r²SCAN+D3(BJ) gives C4H12F4O2S2Sn2 (P-1) (remark: without LO-TO splitting) a maximum zone-center phonon frequency (no LO-TO splitting) of 3170 cm⁻¹.

r²SCAN gives alpha-NiMoO₄ (C2/m) (biaxial ε_∥ = +2.4%, (001) plane) a magnetic moment of 0.3 μB per atom.

r²SCAN+SOC predicts that BaIn6Si2 (P4/mmm) has a mean density of states in a window of roughly ±0.2 eV centred on E_F of 0.462 states/eV per atom.

rVV10 predicts that C18H12Cl4 (P-1) (remark: doubtful: the cell isn't fully relaxed) has a formation energy of -0.1 eV/atom.

PET-OMat-S (machine-learned potential) gives ZrAu3S4 (P-43m) a formation energy of -0.5 eV/atom.

TASK gives Ca3SO6 (R-3) (remark: doubtful) a hole effective mass m_h* harmonically averaged over directions of 2.644 mₑ.

MACE-MPA-0+D3(BJ) (machine-learned potential) predicts that RbKCdO₂ (I4mm) (biaxial ε_∥ = -1.5%, (001) plane) has an E_strained − E_unstrained of 1.534 meV atom⁻¹ and a mean in-plane stress σ_∥ (positive = tensile) of -0.719 GPa.

r²SCAN gives CuAgSbO3 (Pc) (at 5 GPa) a mean atomic volume of 13 Å3/atom.

LDA gives Sr₄O₂TeSe (Amm2) a computed electronic band gap of 1.4 eV.

GGA-PBEsol gives Ta₂Nb₂TiN₅ (P6̄m2) a mean density of states in a window of roughly ±0.2 eV centred on E_F of 0.309 states/eV per atom.

GGA-PBEsol predicts that BaAl₂ZrO₆ (P2₁/c) (under 2.5 GPa) has a mean atomic volume of 13 Å3/atom.

PET-MAD-S 1.6 (machine-learned potential) predicts that Ga₃B₂As₄Sb (Cm) has a lowest optical-branch frequency at the BZ center (negative for an imaginary mode) of 74.29 cm⁻¹.